Computed values

formula  space group  case  theory  remark  result
monoclinic AgAlP$_{2}$S$_{6}$  C2  -  r2SCAN+rVV10  -  rms vibrational amplitude of silver along a single axis at T = 298 K 0.190 angstrom; rms vibrational amplitude of aluminum along a single axis at T = 298 K 0.103 angstrom; rms vibrational amplitude of phosphorus along a single axis at T = 298 K 0.092 angstrom; rms vibrational amplitude of sulfur along a single axis at T = 298 K 0.106 angstrom
Fe3Al2B2  P2/m  -  r2SCAN meta-GGA  -  convex hull distance ΔE$_{hull}$ 3 meV per atom
LiNbO3-type LiO$_{3}$Ta  -  W$_{\mathrm{Ta}}$  r2SCAN with HSE06 band edges  -  (0/+) defect level above the top of the valence band 4.30 eV; donor ionization energy (0/+) 1.08 eV; acceptor ionization energy (−/0) 4.52 eV; (−/0) defect level below the bottom of the conduction band 0.86 eV; (2−/−) defect level above the top of the valence band 4.75 eV; (2−/−) defect level below the bottom of the conduction band 0.63 eV
amorphous HfSiO$_{4}$  -  Cr$_{\mathrm{Hf}}$, average over sites  HSE06 hybrid DFT  this method failed its lab check; a learned potential made the glass  (0/+) defect level above the top of the valence band 1.12 eV; donor ionization energy (0/+) 4.82 eV; acceptor ionization energy (−/0) 2.41 eV; (−/0) defect level below the bottom of the conduction band 3.53 eV; (2−/−) defect level above the top of the valence band 4.62 eV; (2−/−) defect level below the bottom of the conduction band 1.32 eV